Simulation summary

| Compound | Method | Mean force-constant self-term for K [N/m] | Mean force-constant self-term for O [N/m] | Mean force-constant self-term for Br [N/m] |
|---|---|---|---|---|
| anti-K2NiF4-type K$_4$OBr$_2$ | r²SCAN+rVV10 | 37 | 85 | 22 |